crystal & space group & method & remark & result \\
\hline
KLiTa2O6 & R3 & PBEsol & - & mean electronic dielectric constant ε∞ 5.077; isotropically averaged refractive index n(λ → ∞) 2.253; optical anisotropy Δn (ne − no) -0.032 \\
ordered Ba0.5Sr0.5WO4 & #82 & PBEsol & - & mean electronic dielectric constant ε∞ 3.610; isotropically averaged refractive index n(λ → ∞) 1.900; optical anisotropy Δn (ne − no) 0.008 \\
ordered ZnTe0.25S0.25Se0.5 & #6 & PBEsol & doubtful & mean electronic dielectric constant ε∞ 7.558; isotropically averaged refractive index n(λ → ∞) 2.749 \\
Cl4 Na1 Tl1 & #88 & PBEsol & - & mean electronic dielectric constant ε∞ 3.635; isotropically averaged refractive index n(λ → ∞) 1.907 \\